Relaxed structures from a DFT study of N on O's site next to a vacancy of O in Ga2O3 (C2/m)

They can include metastable forms and reference structures, such as a clean host or a free molecule. Learned potentials proposed many of the starting structures, and made any amorphous part.

A periodic cell (Ga68NO100, charge +2, net moment 1 μB), relaxed in HSE06:
169
Lattice="-3.3507 -4.5598 -11.2842 -1.3888 -12.1593 5.641 -10.8679 6.0797 -5.6454" pbc="T T T"
Ga -13.45 1.493 -15.26
O -13.109 -4.572 -13.481
O -13.091 -1.512 -13.49
O -13.034 1.521 -13.488
Ga -10.13 -3.051 -12.913
Ga -10.164 0.014 -12.948
O -9.133 -4.578 -12.639
O -9.149 -1.508 -12.631
Ga -13.421 0.017 -12.35
Ga -13.424 -6.1 -12.345
Ga -13.417 -3.037 -12.346
O -11.519 -6.083 -11.675
O -5.443 -4.561 -11.682
O -11.514 -3.045 -11.659
O -11.52 0.005 -11.674
O -7.423 -6.059 -10.968
O -13.549 -7.578 -10.932
O -13.572 -4.541 -10.897
O -13.561 -1.546 -10.906
Ga -5.552 -6.079 -10.261
Ga -11.696 -4.627 -10.318
Ga -11.693 -1.448 -10.318
Ga -11.669 -10.634 -10.245
Ga -11.655 -7.609 -10.242
Ga -5.356 -3.028 -10.164
Ga -11.664 1.534 -10.245
O -9.764 -4.578 -10.013
O -9.759 -1.488 -10.009
O -9.743 -7.565 -9.922
O -3.644 -6.057 -9.915
O -9.747 1.501 -9.919
Ga -8.771 -9.091 -9.627
Ga -8.737 -6.045 -9.638
Ga -8.749 -0.016 -9.613
O -12.009 -12.154 -9.074
O -12.015 -9.114 -9.084
O -5.902 -7.577 -9.09
O -12.024 -6.08 -9.093
O -5.909 -4.5 -9.125
Ga -9.635 -3.035 -9.091
O -5.885 -1.505 -9.09
O -12.02 0.006 -9.095
O -12.003 3.037 -9.089
O -11.676 -3.035 -9.05
O -8.299 -12.063 -7.911
O -8.308 -9.086 -7.852
O -8.319 -6.041 -7.855
O -8.4 -3.027 -7.792
O -8.319 -0.013 -7.831
Ga -5.446 -13.716 -7.288
Ga -5.444 -10.642 -7.284
Ga -11.553 -9.11 -7.31
Ga -5.445 -7.591 -7.312
Ga -11.571 -6.076 -7.316
Ga -5.451 -4.542 -7.321
Ga -5.439 -1.505 -7.289
Ga -11.575 0.004 -7.316
Ga -11.556 3.032 -7.313
Ga -11.631 -3.033 -7.166
O -4.442 -3.028 -7.061
O -4.486 -12.184 -6.985
O -10.56 -10.631 -7.016
O -4.466 -9.115 -7
O -10.572 -7.584 -7.023
O -4.463 -6.06 -7.039
O -10.578 -4.539 -7.043
O -10.577 -1.529 -7.038
O -10.576 1.51 -7.014
O -10.574 4.552 -7.002
Ga -8.662 -13.547 -6.864
Ga -8.657 -10.577 -6.685
Ga -8.664 -7.568 -6.706
Ga -2.521 -3.035 -6.704
Ga -8.671 1.522 -6.684
Ga -8.657 -4.565 -6.627
Ga -8.656 -1.498 -6.614
N -6.954 -14.011 -6.078
O -6.781 -10.652 -5.971
O -12.892 -9.119 -6.012
O -6.783 -7.582 -6.007
O -12.9 -6.066 -6.003
O -6.776 -4.546 -6.011
O -6.772 -1.522 -5.991
O -6.787 1.516 -5.966
O -8.783 -12.154 -5.276
O -8.828 -9.105 -5.28
O -8.831 -6.064 -5.282
O -2.692 -4.564 -5.295
O -2.689 -1.528 -5.312
O -8.835 -0.005 -5.254
O -8.831 3.036 -5.265
O -8.831 -3.034 -5.239
Ga -6.955 -9.072 -4.592
Ga -13.059 -7.604 -4.605
Ga -6.932 -6.07 -4.593
Ga -6.94 -3.044 -4.575
Ga -6.946 0.004 -4.563
Ga -6.953 3.039 -4.575
Ga -6.993 -12.044 -4.456
O -4.915 -15.198 -4.252
O -5.068 -12.171 -4.279
O -5.053 -9.122 -4.259
O -11.155 -7.602 -4.27
O -5.023 -6.094 -4.283
O -11.17 -4.565 -4.281
O -5.03 -3.076 -4.307
O -11.177 -1.533 -4.279
O -5.026 -0.025 -4.267
O -11.169 1.522 -4.269
Ga -4.047 -1.562 -4.058
Ga -3.983 -13.643 -3.972
Ga -4.073 -10.641 -3.979
Ga -10.172 -9.125 -3.976
Ga -4.052 -7.611 -3.977
Ga -10.172 -6.082 -3.979
Ga -4.027 -4.582 -3.995
Ga -10.187 -3.048 -3.964
Ga -10.2 -0.006 -3.976
Ga -10.189 3.044 -3.986
O -7.322 -10.565 -3.373
O -7.293 -7.577 -3.435
O -7.274 -4.564 -3.434
O -7.264 -1.52 -3.422
O -7.253 1.519 -3.398
O -3.541 -1.638 -2.295
O -3.558 -13.658 -2.204
O -3.57 -10.629 -2.213
O -9.715 -9.125 -2.199
O -3.54 -7.637 -2.216
O -9.703 -6.087 -2.21
O -3.563 -4.604 -2.222
O -9.724 -3.048 -2.203
O -3.677 1.477 -2.173
Ga -6.836 -7.589 -1.664
Ga -6.808 -4.571 -1.662
Ga -6.8 -1.533 -1.655
Ga -6.833 -10.618 -1.603
O -5.836 -12.144 -1.387
O -5.817 -6.091 -1.382
O -11.949 -4.582 -1.369
O -5.813 -3.053 -1.381
O -5.843 -9.104 -1.349
Ga -3.873 -0.173 -1.226
Ga -3.905 -6.108 -1.06
Ga -10.034 -4.571 -1.054
Ga -3.909 -3.111 -1.06
Ga -3.914 -12.153 -1.048
Ga -3.953 -9.125 -1.039
Ga -10.043 -7.606 -1.05
O -8.158 -7.609 -0.355
O -2.034 -6.095 -0.358
O -8.153 -4.552 -0.369
O -2.033 -3.044 -0.371
O -2.091 -9.13 -0.309
O -4.09 -7.596 0.349
O -4.106 -10.652 0.367
O -10.188 -6.089 0.35
O -4.078 -4.564 0.358
Ga -2.221 -10.657 1.077
Ga -2.227 -7.592 1.09
Ga -2.203 -4.558 1.05
O -6.415 -9.114 1.407
O -6.42 -6.042 1.351
Ga -5.451 -10.654 1.648
Ga -5.451 -7.565 1.602
O -2.568 -12.173 2.216
O -2.57 -9.132 2.225
O -2.543 -6.07 2.223
Ga -2.069 -12.174 3.98

A periodic cell (Ga68NO100, net moment 1 μB), relaxed in HSE06:
169
Lattice="-3.3507 -4.5598 -11.2842 -1.3888 -12.1593 5.641 -10.8679 6.0797 -5.6454" pbc="T T T"
Ga -13.479 1.498 -15.249
O -13.073 -4.56 -13.488
O -13.069 -1.516 -13.496
O -13.036 1.508 -13.477
Ga -10.127 -3.042 -12.921
Ga -10.153 -0.002 -12.93
O -9.157 -4.582 -12.622
O -9.13 -1.518 -12.618
Ga -13.421 -6.078 -12.331
Ga -13.401 -3.038 -12.337
Ga -13.404 -0.005 -12.327
O -5.446 -4.567 -11.675
O -11.5 -3.036 -11.655
O -11.516 -6.07 -11.643
O -11.503 -0.013 -11.644
O -7.447 -6.072 -10.95
O -13.554 -7.591 -10.927
O -13.569 -4.553 -10.923
O -13.564 -1.521 -10.931
Ga -5.563 -6.067 -10.253
Ga -11.678 -10.636 -10.239
Ga -11.675 -7.589 -10.244
Ga -11.682 -4.548 -10.236
Ga -5.418 -2.974 -10.221
Ga -11.67 -1.52 -10.237
Ga -11.681 1.521 -10.235
O -9.766 -7.578 -9.923
O -3.647 -6.067 -9.916
O -9.767 -4.533 -9.903
O -9.759 -1.522 -9.894
O -9.783 1.533 -9.896
Ga -8.787 -9.099 -9.622
Ga -8.782 -6.054 -9.632
Ga -8.724 -3.028 -9.603
Ga -8.787 0.013 -9.613
O -11.995 -12.164 -9.069
O -12.026 -9.11 -9.088
O -5.9 -7.582 -9.089
O -12.024 -6.071 -9.08
O -5.899 -4.502 -9.127
O -12.029 -3.033 -9.078
O -12.02 0 -9.079
O -12.026 3.043 -9.08
O -5.955 -1.536 -9.014
O -8.326 -12.079 -7.906
O -8.337 -9.093 -7.851
O -8.324 -6.065 -7.856
O -8.351 -3.034 -7.803
O -8.339 0.006 -7.831
Ga -5.436 -10.641 -7.301
Ga -11.577 -9.108 -7.31
Ga -5.44 -7.592 -7.31
Ga -11.579 -6.072 -7.301
Ga -5.454 -4.544 -7.327
Ga -11.57 -3.034 -7.301
Ga -5.447 -1.52 -7.269
Ga -11.569 0.005 -7.302
Ga -11.567 3.043 -7.308
Ga -5.508 -13.693 -7.235
O -4.463 -12.171 -7.01
O -10.586 -10.621 -7.026
O -4.448 -9.112 -7.024
O -10.587 -7.589 -7.017
O -4.455 -6.062 -7.043
O -10.59 -4.557 -7.004
O -4.442 -3.041 -7.017
O -10.588 -1.514 -6.999
O -10.581 1.526 -7.006
O -10.581 4.564 -7.004
Ga -8.597 -13.574 -6.801
Ga -8.679 -10.597 -6.672
Ga -8.671 -7.582 -6.693
Ga -8.679 -4.558 -6.677
Ga -2.529 -3.045 -6.69
Ga -8.677 -1.511 -6.671
Ga -8.667 1.524 -6.681
O -6.784 -10.609 -6.018
O -12.906 -9.119 -6.001
O -6.779 -7.59 -6.013
O -12.911 -6.077 -5.992
O -6.782 -4.561 -6.015
O -6.787 -1.518 -5.973
O -6.775 1.517 -5.997
N -6.892 -13.744 -5.941
O -8.881 -12.073 -5.29
O -8.838 -9.093 -5.278
O -8.835 -6.075 -5.283
O -2.697 -4.569 -5.279
O -8.839 -3.04 -5.255
O -2.7 -1.53 -5.29
O -8.833 0.007 -5.26
O -8.828 3.039 -5.268
Ga -6.966 -12.215 -4.63
Ga -6.941 -9.141 -4.603
Ga -13.072 -7.597 -4.593
Ga -6.938 -6.094 -4.608
Ga -6.96 -3.05 -4.587
Ga -6.95 -0.005 -4.58
Ga -6.939 3.036 -4.591
O -5.029 -9.129 -4.273
O -11.164 -7.593 -4.26
O -5.027 -6.1 -4.284
O -11.166 -4.562 -4.257
O -5.045 -3.073 -4.29
O -11.168 -1.519 -4.265
O -5.033 -0.022 -4.255
O -11.167 1.524 -4.272
O -4.953 -15.204 -4.228
O -5.026 -12.173 -4.242
Ga -3.996 -13.66 -3.964
Ga -4.048 -10.649 -3.978
Ga -10.174 -9.114 -3.978
Ga -4.037 -7.616 -3.987
Ga -10.17 -6.077 -3.979
Ga -4.046 -4.583 -3.99
Ga -10.187 -3.039 -3.966
Ga -4.06 -1.558 -4.034
Ga -10.185 0.002 -3.975
Ga -10.184 3.043 -3.984
O -7.274 -10.666 -3.451
O -7.282 -7.614 -3.446
O -7.281 -4.579 -3.442
O -7.275 -1.525 -3.418
O -7.243 1.519 -3.412
O -3.57 -1.614 -2.267
O -3.555 -13.678 -2.191
O -3.581 -10.646 -2.2
O -9.715 -9.117 -2.201
O -3.58 -7.618 -2.213
O -9.709 -6.081 -2.204
O -3.588 -4.592 -2.215
O -9.704 -3.035 -2.201
O -3.669 1.48 -2.178
Ga -6.831 -10.654 -1.676
Ga -6.828 -7.616 -1.673
Ga -6.828 -4.579 -1.666
Ga -6.828 -1.534 -1.647
O -5.84 -9.134 -1.372
O -5.835 -6.097 -1.382
O -11.96 -4.561 -1.362
O -5.837 -3.058 -1.378
O -5.836 -12.164 -1.347
Ga -3.892 -0.134 -1.184
Ga -3.921 -6.105 -1.056
Ga -10.053 -4.555 -1.053
Ga -3.923 -12.161 -1.042
Ga -3.925 -9.13 -1.049
Ga -10.049 -7.599 -1.046
Ga -3.93 -3.096 -1.049
O -2.044 -9.122 -0.352
O -8.159 -7.609 -0.362
O -2.044 -6.078 -0.361
O -8.167 -4.559 -0.369
O -2.046 -3.04 -0.368
O -4.089 -7.601 0.348
O -4.095 -10.643 0.375
O -10.201 -6.094 0.363
O -4.094 -4.561 0.361
Ga -2.206 -4.56 1.047
Ga -2.208 -10.633 1.067
Ga -2.209 -7.608 1.069
O -6.425 -6.053 1.344
O -6.411 -9.117 1.384
Ga -5.447 -7.574 1.614
Ga -5.446 -10.652 1.653
O -2.564 -12.16 2.218
O -2.55 -9.123 2.23
O -2.542 -6.074 2.205
Ga -2.079 -12.151 3.985

A periodic cell (Ga68NO100, charge +1), relaxed in HSE06:
169
Lattice="-3.3507 -4.5598 -11.2842 -1.3888 -12.1593 5.641 -10.8679 6.0797 -5.6454" pbc="T T T"
Ga -13.468 1.523 -15.344
Ga -13.562 -1.545 -15.214
O -13.06 -4.556 -13.491
O -13.054 -1.525 -13.466
O -13.057 1.527 -13.531
Ga -10.166 0.012 -12.954
Ga -10.158 -3.039 -12.942
O -9.175 -4.562 -12.651
O -9.183 -1.513 -12.655
Ga -13.409 -6.051 -12.337
Ga -13.406 -3.035 -12.317
Ga -13.378 0.018 -12.343
O -11.512 -6.072 -11.676
O -5.374 -4.555 -11.642
O -11.502 -3.038 -11.643
O -11.502 0.013 -11.647
O -13.59 -7.533 -10.868
O -7.413 -6.076 -10.942
O -13.57 -4.539 -10.928
O -7.433 -3.037 -10.924
O -13.549 -1.526 -10.906
Ga -11.716 -10.639 -10.27
Ga -11.633 -7.6 -10.287
Ga -11.662 -4.531 -10.29
Ga -5.536 -6.076 -10.234
Ga -5.544 -3.036 -10.234
Ga -11.675 -1.52 -10.22
Ga -11.658 1.514 -10.245
O -9.751 -7.584 -9.905
O -3.63 -6.088 -9.917
O -9.763 -4.555 -9.902
O -9.765 -1.503 -9.913
O -9.749 1.565 -9.882
Ga -8.752 -6.067 -9.666
Ga -8.796 -9.132 -9.648
Ga -8.78 -3.024 -9.643
Ga -8.785 0.024 -9.619
O -12.048 -6.066 -9.177
O -12.006 -12.172 -9.086
O -11.974 -9.076 -9.075
O -5.88 -7.597 -9.074
O -5.884 -4.555 -9.076
O -11.98 -3.062 -9.055
O -5.898 -1.517 -9.076
O -12.004 0.001 -9.076
O -12.054 3.01 -9.074
O -8.354 -9.121 -7.863
O -8.281 -6.079 -7.902
O -8.348 -3.039 -7.857
O -8.338 -12.147 -7.846
O -8.327 -0.011 -7.843
Ga -11.68 -6.076 -7.449
Ga -5.458 -13.661 -7.301
Ga -5.443 -10.631 -7.295
Ga -11.55 -9.089 -7.291
Ga -5.41 -7.591 -7.303
Ga -5.393 -4.556 -7.312
Ga -11.55 -3.071 -7.272
Ga -5.448 -1.523 -7.301
Ga -11.562 -0.017 -7.299
Ga -11.572 3.016 -7.307
O -10.581 4.547 -7.069
O -4.455 -12.152 -7
O -10.582 -10.617 -7.004
O -4.445 -9.118 -7.004
O -4.421 -6.078 -7.01
O -4.429 -3.024 -7.017
O -10.579 -1.542 -6.995
O -10.575 1.505 -7.003
O -10.601 -7.508 -6.92
O -10.598 -4.649 -6.914
Ga -8.595 -7.599 -6.753
Ga -8.588 -4.564 -6.751
Ga -8.665 -13.673 -6.69
Ga -8.677 -10.636 -6.678
Ga -2.518 -3.051 -6.709
Ga -8.674 -1.53 -6.675
Ga -8.666 1.486 -6.681
O -6.784 -13.664 -5.997
O -6.79 -10.62 -6
O -12.902 -9.109 -6.002
O -6.757 -7.594 -6.008
O -12.818 -6.081 -5.965
O -6.748 -4.564 -6.015
O -6.787 -1.54 -6.005
O -6.783 1.505 -6
O -8.803 -6.079 -5.39
O -8.835 -12.146 -5.278
O -8.837 -9.08 -5.277
O -2.687 -4.559 -5.293
O -8.835 -3.08 -5.275
O -2.706 -1.509 -5.279
O -8.833 -0.023 -5.274
O -8.843 2.965 -5.207
Ga -10.555 -6.083 -4.957
Ga -6.957 -12.148 -4.587
Ga -6.947 -9.113 -4.592
Ga -13.131 -7.632 -4.554
Ga -6.927 -6.084 -4.584
Ga -6.941 -3.057 -4.601
Ga -6.946 -0.015 -4.591
Ga -6.904 3.02 -4.576
O -5.021 -15.184 -4.269
O -5.033 -9.116 -4.251
O -5.02 -6.082 -4.267
O -5.029 -3.056 -4.268
O -5.034 -0.013 -4.273
O -11.17 1.491 -4.256
O -5.047 -12.134 -4.246
O -11.201 -7.58 -4.203
O -11.2 -4.587 -4.201
O -11.146 -1.57 -4.239
Ga -4.033 -10.63 -3.968
Ga -4.031 -7.6 -3.977
Ga -4.02 -4.567 -3.985
Ga -4.052 -1.532 -3.977
Ga -10.179 -0.03 -3.979
Ga -4.078 -13.653 -3.928
Ga -10.14 -9.068 -3.935
Ga -10.144 -3.096 -3.94
O -7.315 -10.624 -3.431
O -7.305 -7.585 -3.432
O -7.304 -4.581 -3.438
O -7.289 -1.54 -3.442
O -7.259 1.503 -3.43
O -3.547 -13.65 -2.178
O -3.542 -10.662 -2.192
O -3.564 -7.606 -2.205
O -3.57 -4.57 -2.207
O -9.748 -3.091 -2.151
O -3.565 -1.522 -2.214
O -3.577 1.521 -2.202
O -9.745 -9.077 -2.144
Ga -6.836 -10.64 -1.661
Ga -6.798 -7.621 -1.662
Ga -6.79 -4.549 -1.674
Ga -6.809 -1.519 -1.676
O -5.849 -12.161 -1.377
O -5.811 -9.142 -1.39
O -5.827 -6.086 -1.385
O -11.983 -4.551 -1.431
O -5.809 -3.03 -1.382
Ga -3.91 -9.119 -1.052
Ga -3.902 -3.043 -1.058
Ga -3.907 -0.001 -1.051
Ga -3.957 -12.156 -1.016
Ga -3.917 -6.087 -1.045
Ga -10.141 -7.732 -0.806
Ga -10.16 -4.435 -0.819
O -8.143 -7.663 -0.391
O -2.03 -6.094 -0.351
O -8.137 -4.501 -0.399
O -2.03 -3.051 -0.357
O -2.037 -9.135 -0.343
N -10.18 -6.076 0.201
O -4.093 -10.663 0.361
O -4.088 -7.603 0.358
O -4.087 -4.565 0.361
Ga -2.26 -10.613 1.097
Ga -2.195 -7.595 1.052
Ga -2.209 -4.565 1.056
O -6.438 -6.086 1.349
O -6.395 -9.13 1.368
Ga -5.435 -10.657 1.672
Ga -5.431 -7.594 1.658
O -2.597 -12.163 2.208
O -2.586 -9.098 2.217
O -2.546 -6.083 2.214
Ga -2.09 -12.165 3.97

A periodic cell (Ga68NO100, net moment 1 μB), relaxed in HSE06:
169
Lattice="-3.3507 -4.5598 -11.2842 -1.3888 -12.1593 5.641 -10.8679 6.0797 -5.6454" pbc="T T T"
Ga -13.516 1.514 -15.266
O -13.05 -4.558 -13.496
O -13.021 -1.499 -13.495
O -13.056 1.522 -13.488
Ga -10.176 -3.008 -12.961
Ga -10.255 0.045 -12.977
O -9.2 -4.536 -12.66
O -9.235 -1.452 -12.704
Ga -13.384 -6.084 -12.335
Ga -13.365 -3.028 -12.338
Ga -13.413 0.007 -12.326
O -11.51 -6.084 -11.647
O -5.392 -4.571 -11.647
O -11.508 -3.037 -11.647
O -11.522 0.027 -11.64
O -13.563 -7.61 -10.919
O -7.448 -6.087 -10.916
O -13.562 -4.567 -10.923
O -7.449 -3.063 -10.913
O -13.544 -1.503 -10.925
Ga -11.687 -10.646 -10.296
Ga -11.677 -7.601 -10.25
Ga -5.549 -3.041 -10.253
Ga -5.556 -6.081 -10.236
Ga -11.683 -4.569 -10.231
Ga -11.667 -1.526 -10.222
Ga -11.695 1.524 -10.22
O -9.772 1.536 -10.031
O -9.772 -7.618 -9.908
O -3.639 -6.085 -9.906
O -9.776 -4.572 -9.906
O -9.778 -1.523 -9.907
Ga -8.742 0.009 -9.699
Ga -8.798 -9.145 -9.622
Ga -8.788 -6.093 -9.619
Ga -8.789 -3.043 -9.625
O -12.028 -12.141 -9.111
O -12.017 -9.149 -9.098
O -5.903 -7.606 -9.072
O -12.017 -6.1 -9.077
O -5.893 -4.567 -9.082
O -12.026 -3.051 -9.076
O -5.886 -1.55 -9.058
O -12.02 0.001 -9.076
O -12.027 3.046 -9.074
O -8.301 -12.139 -7.918
O -8.364 -0.001 -7.879
O -8.469 -9.204 -7.81
O -8.36 -6.122 -7.837
O -8.339 -3.06 -7.847
Ga -5.33 -10.624 -7.325
Ga -11.637 -9.182 -7.324
Ga -5.427 -7.595 -7.303
Ga -11.57 -6.12 -7.3
Ga -5.442 -4.56 -7.311
Ga -11.561 -3.063 -7.303
Ga -5.431 -1.523 -7.293
Ga -11.555 -0.01 -7.304
Ga -11.57 3.039 -7.299
O -4.413 -12.174 -7.024
O -4.388 -9.084 -7.033
O -10.62 -7.677 -7.007
O -4.444 -6.074 -7.016
O -10.587 -4.593 -7.013
O -4.453 -3.047 -6.999
O -10.583 -1.537 -7.011
O -10.579 1.52 -7.03
O -10.582 4.558 -7.017
Ga -8.685 -13.611 -6.651
Ga -8.696 -7.634 -6.661
Ga -8.675 -4.579 -6.69
Ga -2.555 -3.039 -6.682
Ga -8.668 -1.521 -6.717
Ga -8.664 1.507 -6.716
Ga -8.436 -10.705 -6.631
O -6.736 -13.732 -6.007
O -6.641 -10.551 -6.02
O -12.923 -9.127 -6.001
O -6.775 -7.598 -6.02
O -12.91 -6.088 -6.002
O -6.783 -4.569 -6.013
O -6.785 -1.52 -6.011
O -6.777 1.517 -6.023
N -8.795 -12.12 -5.355
O -8.807 -9.092 -5.268
O -8.837 -6.089 -5.281
O -2.708 -4.554 -5.269
O -8.831 -3.047 -5.284
O -2.703 -1.522 -5.271
O -8.826 0.001 -5.296
O -8.823 3.044 -5.293
Ga -6.989 -12.178 -4.563
Ga -6.899 -9.102 -4.588
Ga -13.076 -7.588 -4.584
Ga -6.936 -6.076 -4.61
Ga -6.952 -3.035 -4.602
Ga -6.943 0.001 -4.606
Ga -6.939 3.028 -4.622
O -5.023 -15.211 -4.264
O -5.047 -12.164 -4.27
O -4.993 -9.1 -4.268
O -11.166 -7.596 -4.269
O -5.021 -6.075 -4.273
O -11.159 -4.557 -4.272
O -5.039 -3.029 -4.267
O -11.149 -1.515 -4.272
O -5.032 0.009 -4.269
O -11.144 1.526 -4.274
Ga -4.053 -13.679 -3.984
Ga -4.05 -10.647 -3.986
Ga -10.172 -9.121 -4.002
Ga -4.014 -7.583 -3.979
Ga -10.175 -6.078 -3.981
Ga -4.052 -4.547 -3.973
Ga -10.167 -3.038 -3.983
Ga -4.047 -1.511 -3.973
Ga -10.155 0.004 -3.989
Ga -10.154 3.043 -3.982
O -7.29 1.524 -3.452
O -7.233 -10.609 -3.428
O -7.26 -7.585 -3.443
O -7.276 -4.559 -3.447
O -7.287 -1.513 -3.442
O -3.586 -13.685 -2.204
O -3.588 -10.644 -2.207
O -9.729 -9.128 -2.225
O -3.566 -7.586 -2.205
O -9.706 -6.086 -2.212
O -3.593 -4.544 -2.197
O -9.694 -3.045 -2.211
O -3.598 -1.502 -2.197
O -3.624 1.562 -2.185
Ga -6.801 -10.63 -1.656
Ga -6.81 -7.591 -1.672
Ga -6.82 -4.551 -1.674
Ga -6.823 -1.502 -1.669
O -5.833 -12.162 -1.361
O -5.82 -9.105 -1.368
O -5.833 -6.068 -1.364
O -11.951 -4.569 -1.389
O -5.844 -3.028 -1.372
Ga -3.911 -9.115 -1.055
Ga -10.061 -7.609 -1.066
Ga -10.055 -4.563 -1.059
Ga -3.924 -12.159 -1.044
Ga -3.916 -6.071 -1.046
Ga -3.934 -3.024 -1.037
Ga -3.936 0.03 -1.039
O -2.035 -9.124 -0.363
O -8.165 -7.605 -0.387
O -2.029 -6.071 -0.361
O -8.164 -4.563 -0.374
O -2.043 -3.041 -0.356
O -4.076 -7.591 0.347
O -10.222 -6.086 0.347
O -4.089 -10.636 0.37
O -4.094 -4.566 0.38
Ga -2.194 -7.594 1.049
Ga -2.193 -4.556 1.044
Ga -2.204 -10.633 1.051
O -6.426 -9.123 1.343
O -6.446 -6.095 1.377
Ga -5.433 -7.608 1.619
Ga -5.43 -10.631 1.675
O -2.552 -12.151 2.212
O -2.529 -9.112 2.203
O -2.514 -6.069 2.208
Ga -2.088 -12.158 3.986
Ga -2.077 -9.125 3.981

A periodic cell (Ga68NO100, charge -1), relaxed in HSE06:
169
Lattice="-3.3507 -4.5598 -11.2842 -1.3888 -12.1593 5.641 -10.8679 6.0797 -5.6454" pbc="T T T"
Ga -13.469 1.516 -15.355
O -13.07 -4.563 -13.494
O -13.07 -1.527 -13.497
O -13.084 1.516 -13.53
Ga -10.17 -3.039 -12.952
Ga -10.173 -0.002 -12.961
O -9.181 -4.556 -12.658
O -9.187 -1.52 -12.652
Ga -13.409 0.008 -12.363
Ga -13.41 -6.078 -12.333
Ga -13.407 -3.041 -12.334
O -11.512 -6.066 -11.653
O -11.514 -3.039 -11.657
O -11.518 -0.003 -11.664
O -5.393 -4.556 -11.643
O -13.574 -7.565 -10.912
O -7.434 -6.075 -10.917
O -13.567 -4.557 -10.927
O -7.441 -3.032 -10.914
O -13.57 -1.523 -10.933
Ga -11.735 -10.639 -10.276
Ga -11.681 -1.518 -10.253
Ga -11.68 1.522 -10.261
Ga -11.663 -7.591 -10.245
Ga -5.549 -6.078 -10.234
Ga -11.672 -4.561 -10.238
Ga -5.552 -3.041 -10.235
O -9.753 -7.586 -9.92
O -3.652 -6.088 -9.912
O -9.758 -4.553 -9.917
O -9.768 -1.513 -9.911
O -9.772 1.537 -9.91
Ga -8.797 -9.122 -9.618
Ga -8.768 -6.071 -9.606
Ga -8.776 -3.032 -9.606
Ga -8.788 0.017 -9.622
O -12.005 -12.182 -9.09
O -12.007 -9.101 -9.091
O -5.898 -7.605 -9.083
O -12 -6.073 -9.077
O -5.908 -4.559 -9.079
O -12.017 -3.035 -9.091
O -5.899 -1.517 -9.077
O -12.022 0 -9.095
O -12.045 3.03 -9.104
O -8.336 -12.15 -7.853
O -8.339 -9.109 -7.841
O -8.321 -6.075 -7.834
O -8.332 -3.045 -7.83
O -8.332 -0.001 -7.846
Ga -5.444 -10.637 -7.308
Ga -11.563 -9.118 -7.32
Ga -5.447 -7.602 -7.306
Ga -11.552 -6.078 -7.29
Ga -5.438 -4.56 -7.309
Ga -11.563 -3.038 -7.314
Ga -5.435 -1.522 -7.304
Ga -11.571 -0.003 -7.318
Ga -11.589 3.027 -7.332
O -10.614 4.548 -7.061
O -4.461 -12.156 -7.017
O -10.582 -10.641 -7.016
O -4.452 -9.121 -7.021
O -10.577 -7.603 -7.023
O -4.457 -6.085 -7.02
O -10.577 -4.551 -7.027
O -4.45 -3.041 -7.018
O -10.58 -1.516 -7.019
O -10.59 1.516 -7.021
Ga -8.669 -13.672 -6.688
Ga -8.674 -10.627 -6.688
Ga -2.533 -3.051 -6.714
Ga -8.669 -1.526 -6.68
Ga -8.674 1.515 -6.688
Ga -8.683 -7.579 -6.646
Ga -8.679 -4.577 -6.64
O -6.787 -13.666 -6.008
O -6.783 -10.637 -6.008
O -12.908 -9.132 -6.027
O -6.775 -7.613 -6.004
O -12.912 -6.083 -6.019
O -6.767 -4.546 -6.002
O -6.773 -1.517 -6.003
O -6.772 1.504 -6.01
O -8.835 -12.152 -5.279
O -8.835 -9.121 -5.268
O -8.828 -6.078 -5.256
O -2.705 -4.57 -5.298
O -8.83 -3.036 -5.264
O -2.692 -1.527 -5.292
O -8.83 -0.007 -5.28
O -8.836 3.003 -5.271
Ga -6.948 -12.157 -4.598
Ga -6.944 -9.12 -4.6
Ga -13.045 -7.592 -4.604
Ga -6.963 -6.078 -4.6
Ga -6.933 -3.039 -4.598
Ga -6.929 -0.003 -4.599
Ga -6.922 3.034 -4.612
O -5.042 -15.2 -4.272
O -5.037 -12.156 -4.271
O -5.026 -9.125 -4.277
O -11.162 -7.559 -4.276
O -5.033 -6.08 -4.277
O -11.157 -4.606 -4.275
O -5.016 -3.034 -4.27
O -11.16 -1.543 -4.268
O -5.011 -0.002 -4.268
O -11.165 1.503 -4.273
Ga -4.058 -13.683 -3.981
Ga -4.039 -10.643 -3.983
Ga -10.194 -9.073 -3.975
Ga -4.045 -7.599 -3.989
Ga -4.04 -4.563 -3.99
Ga -10.191 -3.09 -3.973
Ga -4.016 -1.52 -3.981
Ga -10.176 -0.02 -3.986
Ga -10.187 3.031 -3.984
Ga -10.079 -6.084 -3.637
O -7.282 -10.64 -3.437
O -7.259 -7.606 -3.438
O -7.256 -4.552 -3.436
O -7.272 -1.517 -3.436
O -7.266 1.514 -3.443
O -3.588 -13.681 -2.213
O -3.572 -10.648 -2.214
O -9.744 -9.108 -2.19
O -3.581 -7.604 -2.214
O -3.581 -4.563 -2.212
O -9.743 -3.055 -2.188
O -3.571 -1.516 -2.202
O -3.582 1.524 -2.198
Ga -6.819 -10.646 -1.664
Ga -6.792 -7.616 -1.67
Ga -6.794 -4.548 -1.667
Ga -6.817 -1.516 -1.661
O -5.832 -12.165 -1.377
O -5.811 -9.14 -1.386
O -5.823 -6.082 -1.383
O -12 -4.55 -1.42
O -5.811 -3.024 -1.383
Ga -3.911 -9.13 -1.05
Ga -3.918 -12.166 -1.047
Ga -10.094 -7.616 -0.978
Ga -3.923 -6.084 -1.05
Ga -10.093 -4.543 -0.971
Ga -3.917 -3.039 -1.046
Ga -3.922 0.002 -1.04
O -2.035 -9.114 -0.373
O -8.126 -7.663 -0.399
O -2.039 -6.085 -0.368
O -8.128 -4.5 -0.398
O -2.044 -3.053 -0.366
N -10.184 -6.082 0.226
O -4.076 -10.641 0.354
O -4.095 -7.596 0.356
O -4.096 -4.565 0.365
Ga -2.172 -10.656 1.048
Ga -2.203 -7.606 1.04
Ga -2.21 -4.564 1.044
O -6.4 -9.13 1.369
O -6.444 -6.076 1.358
Ga -5.404 -10.643 1.661
Ga -5.445 -7.589 1.652
O -2.592 -12.162 2.197
O -2.563 -9.118 2.189
O -2.546 -6.084 2.201
Ga -2.107 -12.16 3.964
Ga -2.109 -9.108 3.962
